DFT results

HSE06-D3(BJ)//r²SCAN+rVV10 gives the reaction O-H* + AlMe2Cl → O-AlMeCl* + CH4 (first ligand exchange) on silanol-terminated SiO<sub>2</sub>(101) in the α-cristobalite structure, α<sub>OH</sub> = 4.9 OH/nm² (single silanols only) (1.63 nm² surface cell) (remark: not checked against measurements) a binding energy before reaction (negative if bound) of -1.49 eV, a reaction energy with both reactants and products at infinite separation of -2.77 eV, a reaction energy from separated reactants to adsorbed products, before desorption of -2.95 eV and a product desorption energy of 0.18 eV.